Within PBE0-D3(BJ)//ωB97X-D3(BJ), the gas-phase dissociative electron attachment e⁻ + Rh(MeCp)(C4H6) → Rh(C4H6) + MeCp⁻ (ligand: butadiene) (remark: not checked against measurements) is found to have a thermochemical threshold energy at 0 K of 2.74 eV.
Within CCSD(T)//ωB97X-D3(BJ), the gas-phase dissociative electron attachment e⁻ + CrMe → Cr⁻ + CH3 (remark: not checked against measurements) is found to have a thermochemical threshold energy at 0 K of 1.36 eV.
Within PBE0-D3(BJ)//ωB97X-D3(BJ), the H-loss channel forming C₆F₅⁻ in DEA to gaseous C₆HF₅ (parent molecule: pentafluorobenzene) (remark: not checked against measurements) is found to have a thermochemical threshold energy at 0 K of 1.92 eV.
Within PBE0-D3(BJ)//ωB97X-D3(BJ), the gas-phase ion-pair formation e⁻ + SiH2F(NsBu2) → SiH2F⁻ + NsBu2⁺ (rearranged) + e⁻ (remark: not checked against measurements) is found to have a thermochemical threshold energy at 0 K of 7.11 eV.
Within CCSD(T)//ωB97X-D3(BJ), the electron-induced loss of a singly charged hydrogen cation from gas-phase SiHFI leaving neutral SiFI and 2 free electrons (remark: not checked against measurements) is found to have a thermochemical threshold energy at 0 K of 15.54 eV.
the electron-attachment-induced cleavage of vapor-phase Ge₂H₄ into neutral GeH₂GeH and the atomic hydrogen anion (parent molecule: digermene) was studied in r2SCAN-D4//ωB97X-D3(BJ) (remark: not checked against measurements), where its thermochemical threshold energy at 0 K equals 2.12 eV.
Within CCSD(T)//ωB97X-D3(BJ), the F-loss channel forming HfF(NH₂)⁻ in DEA to gaseous HfF₂(NH₂) (remark: not checked against measurements) is found to have a thermochemical threshold energy at 0 K of 6.24 eV.
the gas-phase ion-pair formation e⁻ + IrCp(NMe3) → IrCp⁻ + NMe3⁺ + e⁻ was studied in B2GP-PLYP-D3(BJ)//ωB97X-D3(BJ) (remark: not checked against measurements), where its thermochemical threshold energy at 0 K equals 8.49 eV.